CaPbAc2O6 (space group P21/c) by r²SCAN => VB1–VB2 splitting 0.08 eV
SmHCl$_{2}$ (space group #160) by r2SCAN+rVV10 shifted to the HSE06 gap => n(0) 1.96, high-frequency relative permittivity 3.82, n at 589 nm 2.00, static electronic birefringence 0.136, Δn at 589 nm 0.153, Abbe number (ν$_{d}$) 31
Mg$_{4}$Pd$_{3}$ (space group #148) by r²SCAN => elastic constant C$_{15}$ 17.3 GPa
Sr$_{2}$Ta$_{2}$O$_{5}$N (space group #123) by r²SCAN => E$_{form}$ -2.93 eV/atom
Cu$_{2}$HgSiTe$_{3}$S (space group #8) by HSE06 => theoretical direct band gap 0.91 eV, theoretical E$_{g}$^SOC 0.68 eV, theoretical minimum direct band gap with spin-orbit coupling 0.80 eV
Ba$_{2}$Pd$_{3}$ (space group #64) by r²SCAN => elastic constant C$_{11}$ 91.5 GPa, elastic constant C$_{12}$ 41.9 GPa, elastic constant C$_{13}$ 45.5 GPa, elastic constant C$_{22}$ 71.5 GPa, elastic constant C$_{23}$ 49.5 GPa, elastic constant C$_{33}$ 75.9 GPa
Ag4Ga2Al3 (space group P3m1) by r²SCAN => CIE L* 94, redness (a*) -1, b* coordinate in CIELAB colour space 4, C* 4
La2RhSi (space group P21/m) by r²SCAN => ⟨ε$_{2}$^inter⟩ (800–2500 nm) 28
Zn$_{5}$Al (space group #123) by r²SCAN => unscreened Drude plasma energy 10.34 eV, lowest unscreened intraband plasma energy over electric-field directions 9.55 eV, lowest plasmon energy 12.92 eV, −ε$_{1}$/ε$_{2}$ at 633 nm 4.2, solar absorptance of an opaque sample 10 %, visible transmittance T$_{vis}$ at a film thickness of 10 nm 20 %
SrCaAu$_{2}$ (space group #38) by r²SCAN => volume-normalized absorption cross section of a small nanosphere in water (400–700 nm) 34 μm²/μm³, volume-normalized absorption cross section of a small nanosphere in water (700–1350 nm) 8.2 μm²/μm³
Fr2PoBr4Cl2 (space group I4/mmm) by r2SCAN+rVV10 => electron DOS mass m$_{de}$ 1.4 m_0, conduction-band effective DOS at 300 K 4.1e+19 per cm³, CB1–CB2 separation 0.89 eV, hole eff. mass 1.7 m_0, hole density-of-states effective mass 3.6 m_0, 300 K effective density of valence-band states N$_{V}$ 1.7e+20 per cm³
BaVO(H$_{2}$PO$_{4}$)(PO$_{4}$)·H$_{2}$O (space group #14) by r2SCAN+U => average volume per atom 10.8 Å^3/atom
Cs$_{2}$GeOSeS (space group #12) by r2SCAN+rVV10 => minimum Ge–O interatomic distance 1.85 Å, minimum Ge–S interatomic distance 2.16 Å, minimum Ge–Se interatomic distance 2.29 Å, minimum Cs–S interatomic distance 3.42 Å
C$_{13}$H$_{11}$N$_{3}$O (space group #2) by r2SCAN+rVV10 => electric field gradient V$_{zz}$ at O -12.7 ×10²¹ V/m², O quadrupolar asymmetry parameter η$_{Q}$ 0.75, size of the O NMR quadrupolar coupling C$_{Q}$ 7.83 MHz, highest ν$_{NQR}$(O) 2.16 MHz
V$_{3}$Ga$_{4}$ (space group #129) by r²SCAN => B$_{0}$ 115 GPa
Li$_{3}$Ni$_{2}$RuO$_{6}$ (space group #12) by r2SCAN+U => size of the Ru NMR quadrupolar coupling C$_{Q}$ 17.0 MHz, highest ν$_{NQR}$(Ru) 4.80 MHz